Calculated properties

Crystal & Symmetry & Case & Theory & V/N [Å³/atom] \\
\hline
Ni3Co3Fe2 & P-4m2 & - & SevenNet-0 (machine-learned potential) & 11 \\
AlInO3 & R32 & - & DFT-PBEsol & 11 \\
In2CuLiTe4 & I-4 & (001)-plane biaxial strain: +1% & PET-MAD-S 1.6 (machine-learned potential) & 32 \\
ordered Ge0.5Si0.5S2 & I-4 & (001)-plane biaxial strain: +2% & SevenNet-l3i5 (machine-learned potential) & 25 \\
FeNiCs3O4 & Cmcm & - & PBE+U & 22 \\
ordered Cd0.5Zn0.5O & P3m1 & (0001)-plane biaxial strain: +2% & MACE-MPA-0+D3(BJ) (machine-learned potential) & 15 \\
W2TaTi & Cmm2 & - & DFT-r2SCAN & 17 \\
GeC3O8 & C2 & - & SevenNet-l3i5+D3(BJ) (machine-learned potential) & 9 \\
ordered Al0.2Ga0.8As & R3m & - & DFT-PBE & 24 \\
Al3Ga2YN6 & Cm & - & PET-OMat-S (machine-learned potential) & 12 \\
CdIn4As4O & R3m & - & DFT-r2SCAN & 26 \\
lanthanum yttrium oxide & P-3m1 & (0001)-plane biaxial strain: +2.4% & MACE-MPA-0 (machine-learned potential) & 15 \\